DFT results

harmonic transition-state theory on rev-vdW-DF2 run on decomposition of *HCOOH to *HCO and *OH on CO-modified Ru(0001) (CO coverage 9.8 nm⁻²), 1.02 nm² of surface per periodic cell (remark: this method missed its lab check on clean surfaces' barriers; the barrier may be too high, as the path starts above the reactants' lowest state) finished: log10 of the forward rate constant in s⁻¹ (200 °C) = 1.2, log10 of the forward rate constant in s⁻¹ (300 °C) = 3.0, log10 of the forward rate constant in s⁻¹ (400 °C) = 4.4, log10 of the backward rate constant in s⁻¹ (300 °C, per site at unit coverages) = 2.9
harmonic transition-state theory on RPBE//rev-vdW-DF2 run on the reaction CH2C(C)OH* → CHC(C)OH* + H* on Cu(111) finished: log10 of the forward rate constant in s⁻¹ (200 °C) = -4.7, log10 of the forward rate constant in s⁻¹ (300 °C) = -1.7, log10 of the forward rate constant in s⁻¹ (400 °C) = 0.4, log10 of the backward rate constant in s⁻¹ (300 °C, per site at unit coverages) = 7.5